Calculated properties

According to r2SCAN, ZnHgSe2 [#26] has a lowest optical-branch frequency at the BZ center (negative for an imaginary mode) of 21.52 cm^-1. At the SevenNet-0 (machine-learned potential) level, hcp gold shows a lowest optical-branch frequency at the BZ center (negative for an imaginary mode) of 34.71 cm^-1. At the GFN1-xTB (tight binding) level, Al4NP3 [Amm2] shows a lowest optical-branch frequency at the BZ center (negative for an imaginary mode) of 86.94 cm^-1. According to r2SCAN, LiScCuAl [F-43m] (on the lattice of LiScAuAl) has a lowest optical-branch frequency at the BZ center (negative for an imaginary mode) of 162.8 cm^-1. According to PBEsol, SnMo3 [#123] has a lowest optical-branch frequency at the BZ center (negative for an imaginary mode) of -67.02 cm^-1. According to MACE-MPA-0 (machine-learned potential), AlB2-type ZrB2 [P6/mmm] (+6.75% shear strain between [11-20] and [1-100]) has a lowest optical-branch frequency at the BZ center (negative for an imaginary mode) of 390.2 cm^-1. According to HSE06, CuRuHf2 [#225] (uniaxial [110] strain of +1.6%) has a lowest optical-branch frequency at the BZ center (negative for an imaginary mode) of 110.2 cm^-1. At the HSE06 level, cinnabar-type mercury telluride (-1% (11-20) biaxial strain) shows a lowest optical-branch frequency at the BZ center (negative for an imaginary mode) of 17.30 cm^-1. At the SevenNet-0 (machine-learned potential) level, Sr2CuInO3S [P4/nmm] (+0.8% biaxial strain in the (001) plane) shows a lowest optical-branch frequency at the BZ center (negative for an imaginary mode) of -73.94 cm^-1. According to r²SCAN+D3(BJ), TaLiO2 [#194] has a lowest optical-branch frequency at the BZ center (negative for an imaginary mode) of 57.64 cm^-1, a mean high-frequency relative permittivity of 7.376, a long-wavelength index of refraction (isotropic average) of 2.716 and an extraordinary minus ordinary refractive index of -1.151. At the PBEsol level, Ac4Se3STe2 [#8] shows a lowest optical-branch frequency at the BZ center (negative for an imaginary mode) of 38.96 cm^-1. At the r2SCAN level, Cs2KRuH6 [Fm-3m] (remark: doubtful: the run may have ended in a false, metastable or unconverged electronic or spin state) shows a lowest optical-branch frequency at the BZ center (negative for an imaginary mode) of -849.1 cm^-1. According to HSE06, LaCo3Pd2 [Cmmm] (remark: doubtful: the cells may be in different spin or electronic states, so their differences needn't come from the stated change) has a lowest optical-branch frequency at the BZ center (negative for an imaginary mode) of -146.3 cm^-1. At the PBEsol level, Al4YSr [#119] shows a lowest optical-branch frequency at the BZ center (negative for an imaginary mode) of 101.2 cm^-1. According to HISS, AgY2Cd [#123] (+2.4% (001) biaxial strain) has a lowest optical-branch frequency at the BZ center (negative for an imaginary mode) of 66.86 cm^-1. At the PBEsol level, K4FrBr5 [#71] (uniaxially strained by +3.6% along [010], zero transverse strain) shows a lowest optical-branch frequency at the BZ center (negative for an imaginary mode) of 24.44 cm^-1, a mean high-frequency relative permittivity of 2.605 and a long-wavelength index of refraction (isotropic average) of 1.614.